Computed values

Calculations on the reaction N-H* + Ru(acac)3 → N-Ru(acac)2* + Hacac (Ru(acac)3 = tris(acetylacetonato)ruthenium) at a full inhibitor layer of acetic acid (bound by AcOH + NH2* → C2H3O2* + NH3; 4.3 per nm²) on amorphous Si3N4 with 4.3 NH2 and 4.3 NH per nm² (1.16 nm² cell) with rev-vdW-DF2//r2SCAN+rVV10 (remark: not checked against measurements; from a constrained structure, not a true saddle; its edge-sharing tetrahedra may be unusually reactive; one patch of a glass that a learned potential made; the slab has a lower form) yield a transition-state energy relative to the separated reactants of 3.23 eV and a shift of the transition-state energy by the inhibitor, inhibited less uninhibited surface, each at its best site of 2.62 eV. Calculations on the reaction Ru(chd)(CO)3 → Ru(chd)(CO)2* + CO (Ru(chd)(CO)3 = tricarbonyl(1,3-cyclohexadiene)ruthenium) at a full inhibitor layer of trimethoxy(propyl)silane (bound by Si(nPr)(OMe)3 + H* → SiC5H13O2* + CH4O; 2.8 per nm²) on a-SiO2 slab with 4.1 surface OH per nm² (1.45 nm² cell) with rev-vdW-DF2//r2SCAN+rVV10 (remark: not checked against measurements; from a constrained structure, not a true saddle; one patch of a glass that a learned potential made; the slab has a lower form) yield a transition-state energy relative to the separated reactants of 3.88 eV, an E_a from the adsorbed state of 4.41 eV and a shift of the transition-state energy by the inhibitor, inhibited less uninhibited surface, each at its best site of 2.89 eV. With r2SCAN+rVV10, we obtain for the reaction O-H* + HfCp(NMe2)3 → O-Hf(C5H5)(NMe2)2* + HNMe2 (HfCp(NMe2)3 = (cyclopentadienyl)tris(dimethylamido)hafnium) at a full inhibitor layer of acetic acid (bound by AcOH + OH* → C2H3O2* + H2O; 6.7 per nm²), less one molecule per cell, on a-HfO2 slab with 6.7 surface OH per nm² (1.19 nm² cell) (remark: not checked against measurements; a surface atom is drawn up, over an unknown barrier; from a constrained structure, not a true saddle; one patch of a glass that a learned potential made; the top may be a constrained point on the way into the layer) a transition-state energy relative to the separated reactants of 1.69 eV and a shift of the transition-state energy by the inhibitor, inhibited less uninhibited surface, each at its best site of 3.42 eV. Calculations on the reaction [C4H12NSi]* + Mo(cht)(CO)3 → [C4H12NSi]Mo(cht)(CO)2* + CO (Mo(cht)(CO)3 = tricarbonyl(cycloheptatriene)molybdenum) at a full inhibitor layer of bis(dimethylamino)dimethylsilane (bound by SiMe2(NMe2)2 + H* → SiC4H12N* + C2H7N; 1.8 per nm²), less one molecule per cell, on amorphous Al2O3 with 7.2 OH per nm² (1.11 nm² cell) with rev-vdW-DF2//r2SCAN+rVV10 (remark: not checked against measurements; from a constrained structure, not a true saddle; one patch of a glass that a learned potential made; the constraint may raise the top; the slab has a lower form) yield a transition-state energy relative to the separated reactants of 0.91 eV and an E_a from the adsorbed state of 1.78 eV. Calculations on the reaction Hf(NMe2)4 → C8H23HfN4* + H* (by C-H scission; Hf(NMe2)4 = tetrakis(dimethylamido)hafnium) at a full inhibitor layer of aniline (bound by aniline → C6H6N* + ½ H2; 2.0 per nm²) on clean W(110) (1.48 nm² cell) with optB88-vdW//r2SCAN+rVV10 (remark: not checked against measurements) yield a transition-state energy relative to the separated reactants of -0.45 eV, a shift of the transition-state energy by the inhibitor, inhibited less uninhibited surface, each at its best site of 2.47 eV and a ΔE_rxn (separated reactants → adsorbed products) of -1.29 eV. With rev-vdW-DF2//r2SCAN+rVV10, we obtain for the reaction HfCp(NMe2)3 → Hf(C5H5)(NMe2)2* + NMe2* (HfCp(NMe2)3 = (cyclopentadienyl)tris(dimethylamido)hafnium) at a full inhibitor layer of methanesulfonic acid (bound by MeSO3H → CH3SO3* + ½ H2; 5.4 per nm²), less one molecule per cell, on clean Cu(111) (1.48 nm² cell) (remark: not checked against measurements; an unconfirmed saddle; the inhibitors move aside, over an unknown barrier; the reference layer relaxed to a lower form) a transition-state energy relative to the separated reactants of 1.14 eV, an E_a from the adsorbed state of 1.86 eV and a shift of the transition-state energy by the inhibitor, inhibited less uninhibited surface, each at its best site of 1.33 eV. With r2SCAN+rVV10, we obtain for the reaction HfCp(NMe2)3 → Hf(C5H5)(NMe2)2* + NMe2* (HfCp(NMe2)3 = (cyclopentadienyl)tris(dimethylamido)hafnium) at a full inhibitor layer of ethanethiol (bound by EtSH → C2H5S* + ½ H2; 6.3 per nm²) on clean Ru(0001) (1.57 nm² cell) (remark: not checked against measurements; from a constrained structure, not a true saddle) a transition-state energy relative to the separated reactants of 5.20 eV, an E_a from the adsorbed state of 5.93 eV and a shift of the transition-state energy by the inhibitor, inhibited less uninhibited surface, each at its best site of 7.69 eV. With rev-vdW-DF2//r2SCAN+rVV10, we obtain for the reaction MoCp2H2 → C10H11Mo* + H* (by C-H scission; MoCp2H2 = bis(cyclopentadienyl)dihydridomolybdenum) at a full inhibitor layer of (dimethylamino)trimethylsilane (bound by SiMe3(NMe2) → SiC5H14N* + ½ H2; 2.0 per nm²) on clean Mo(110) (1.54 nm² cell) (remark: not checked against measurements; the inhibitors move aside, over an unknown barrier; the top may be a constrained point on the way into the layer) a transition-state energy relative to the separated reactants of 0.09 eV and a shift of the transition-state energy by the inhibitor, inhibited less uninhibited surface, each at its best site of 2.85 eV.